Calculated properties

## Y-doped, O-deficient tetragonal HfO$_2$ (P42/nmc) with Y on 12.5% of cation sites and compensating vacancies on 3.12% of O sites, clamped to the polar phase's (001) plane at +2% biaxial strain, in its own lowest orientation, one quasi-random Hf28Y4O62 cell
r2SCAN meta-GGA results
remark: not checked against measurements; the tetragonal cell is distorted, and is tetragonal only on average
shortest pseudocubic lattice parameter: 5.092 angstrom
intermediate pseudo-cubic cell parameter: 5.170 angstrom
longest pseudocubic lattice parameter: 5.367 angstrom